Calculated properties

According to ωB97M-V//r2SCAN+rVV10 with a CCSD(T) cluster correction, the reaction O-H* + SiMe3(OMe) + NH3 → O-SiMe3* + MeOH + NH3 (first ligand exchange) on α-cristobalite SiO₂(101) surface with a single-silanol density of 4.9 nm⁻² (1.63 nm² cell) (remark: r2SCAN+rVV10 missed its lab check on barriers; a higher saddle may lie on the way; a lower path may exist; the saddle covers only a later part of the step; the saddle covers only part of the step) has a reverse barrier (from the adsorbed products) of 1.27 eV.

At the r2SCAN+rVV10 level, the reaction N-H* + Cu(acac)2 → N-Cu(acac)* + Hacac (first ligand exchange) on NH₂/NH-terminated β-Si₃N₄(0001) (6.0 NH₂ nm⁻², 6.0 NH nm⁻²) (1.50 nm² cell) (remark: this method missed its lab check on barriers; a higher saddle may lie on the way; the saddle covers only a later part of the step; the saddle covers only part of the step) shows a reverse barrier (from the adsorbed products) of 0.01 eV.

At the r2SCAN+rVV10 level, the etch step *Ga + *AsH + HF(g) + NH3(g) → *Ga-F + *AsH-H + NH3(g) (HF splitting its H-F bond over Ga and AsH, with NH3 as the proton's relay) on GaAs(110) whose top Ga and As atoms carry one OH and one H respectively (1.35 nm² cell) (remark: not checked against measurements; other bonds change too; the surface is metastable, as it has a lower form) shows a reverse barrier (from the adsorbed products) of 0.48 eV.

At the r2SCAN+rVV10 level, three-coordinated Ge defect (2 × Ge, 1 × O neighbors) near the interface of Ge(001) with HfO₂ (0.4 Å into the Ge from interface 2, the lower (001) face of Ge against HfO2, total charge 0, reaction: Ge-H + H2O → Ge-OH + H2) (remark: one path at one site in one model; an end point may not be fully relaxed; may include a change elsewhere in the stack; the climb out of an intermediate well exceeds this barrier; more than one step, with one saddle converged; not checked against measurements) shows a reverse barrier of 0.37 eV.

At the r2SCAN level, a C₃≡Si• defect near the nitrided SiO₂/4H-SiC interface on the (0001) and (000-1) faces (0.7 Å into the 4H-SiC from interface 1, the Si face, (0001), of 4H-SiC against nitrided SiO2, total charge 0, reaction: Si-H + HF → Si-F + H2) (remark: one path at one site in one model; the products have a lower arrangement; not checked against measurements) shows a reverse barrier of 2.62 eV and a reaction energy (final less initial state) of -0.95 eV.

At the rev-vdW-DF2//r2SCAN+rVV10 level, the reaction Si-H* + SiH3Me → Si-SiH2Me* + H2 (ligand exchange on a hydrogen-ended surface) on dimerized silicon (100)-(2×1) with one Si–H bond per dimer atom (1.18 nm² cell) (remark: not checked against measurements; a lower path may exist; a state may be no true minimum) shows a reverse barrier (from the adsorbed products) of 2.41 eV.

According to LC-ωPBE, three-coordinated Si defect (2 × Si, 1 × O neighbors) near the interface of Si(001) with Al₂O₃ (0.6 Å into the Si from interface 2, the lower (001) face of Si against Al2O3, total charge 0, reaction: Si• + NH3 → Si-NH2 + H) (remark: one path at one site in one model; the bonds that change differ from those named; the released atom ends up bonded, not free; not checked against measurements) has a reverse barrier of 1.21 eV.

At the HSE06 level, a regular Al-O bond near the interface of SiO2 on the polar faces of Al0.25Ga0.75N (0.1 Å into the amorphous SiO2 from interface 1, the metal face, (0001), of Al0.25Ga0.75N against SiO2, total charge 0, reaction: Al-O + H2 → Al-H + H-O) (remark: one path at one site in one model; not checked against measurements) shows a reverse barrier of 0.12 eV.

At the HSE06-D3(BJ)//r2SCAN+rVV10 level, the etch step (*Ge)SiCl3 + Cl(g) → *Ge• + SiCl4(g) (Cl• breaking the last Si-Ge back bond, from the Si side; once the site has reacted with 2 Cl2) on Si₀.₅Ge₀.₅(100)-(2×1) slab with every dimer atom bonded to a single Cl (at a site where one Si atom starts bonded to Cl at 2.07, Cl at 2.07, Cl at 2.09, Cl at 2.68, Ge at 2.55 Å, 1.22 nm² cell) (remark: this method missed its lab check on barriers; includes the strain of a crowded layer; one random arrangement of the alloy; other bonds change too; semilocal DFT tends to lower or remove radicals' barriers) shows a reverse barrier (from the adsorbed products) of 4.77 eV.